DFT results

We ran DFT (r2SCAN) on La2ScIr4Ga3 in P-4m2, no. 115 and found that its C11 is 185 GPa, its C12 is 92.6 GPa, its C13 is 112 GPa, its C33 is 189 GPa, its C44 is 21.5 GPa and its C66 is 51.6 GPa.
We ran hybrid DFT (HSE06) on Na4HgP2 in R-3m, no. 166 and found that its theoretical bandgap is 1.58 eV.
We ran r2SCAN+rVV10 on NaPb2InCl6 in R3 and found that its in-plane (ab) electron effective mass is 2.8 m_e and its electron m* (∥ c) is 1.6 m_e.
When CdSb2 in P43212, no. 96 is calculated with r2SCAN+rVV10, the cell volume per atom is 35.3 Å³ per atom.